Calculated properties

[binary-encounter-Bethe (BEB) theory on G0W0 levels//ωB97X-D3(BJ)] gaseous Ru(allyl)Cl(CO), name: (allyl)(carbonyl)chlororuthenium (remark: not checked against measurements): electron-impact ionization rate coefficient (Maxwellian electrons, kT = 2 eV) = 7.1e-16 m³/s, electron-impact ionization rate coefficient (Maxwellian electrons, kT = 3 eV) = 5.1e-15 m³/s, electron-impact ionization rate coefficient (Maxwellian electrons, kT = 5 eV) = 3e-14 m³/s, electron-impact ionization rate coefficient (Maxwellian electrons, kT = 10 eV) = 1.5e-13 m³/s
[RPBE on r²SCAN geometries] cubic Al1 Os1 (Pm3̄m), Zr_Al, rich limits from the elemental reference phases or the onset of spontaneous vacancy formation, neglecting secondary compound phases (remark: not checked against measurements): solution energy (Os-rich, Zr from bulk Zr) = -0.85 eV, solution energy (Al-rich, Zr from bulk Zr) = -0.12 eV
[r²SCAN ΔSCF on r²SCAN+rVV10 geometries] O-covered Ir(111) (0.25 ML, fcc sites, 2×2), surface O atom (bonded to 3 Ir, and to Ga of the adsorbate; 0.1 Å above the adsorbate-free surface's top heavy atom) beside intact adsorbed GaCl3, coverage = 0.98/nm2 (remark: its lab check passed, but had no case like this; at best metastable, as a reacted form is lower): core-level O 1s binding energy (from the Fermi level, calibrated to one measured line) = 530.57 eV
[LAK with a full core hole on r²SCAN geometries] amorphous In-Ga-Zn-O (In:Ga:Zn = 10:1:1), O atom (of a hydroxyl; neighbours In at 2.16 Å (which has 5 O), In at 2.29 Å (6 O), In at 2.46 Å (6 O); H at 0.972 Å; 0.97 Å from the defect) at interstitial H (charge +1; as a hydroxyl; nearest metals In at 2.7 Å, In at 2.7 Å, In at 2.7 Å, In at 3.2 Å and In at 3.2 Å), spectrum broadened by 1 eV, photon energies calibrated using the experimental ZnO peak (remark: not checked against measurements; a learned potential made the glass; the structure isn't a minimum in HSE06): peak cross-section of the O K-edge absorption (1st of 2 peaks) = 1.64 Mb, peak cross-section of the O K-edge absorption (2nd of 2 peaks) = 0.55 Mb